## hexagonal CdS(10-10)/zircon-type HfSiO4(100) heterojunction
r2SCAN+rVV10 with HSE06 band edges results
valence offset (film less substrate): 3.05 eV
conduction offset (film less substrate): -2.05 eV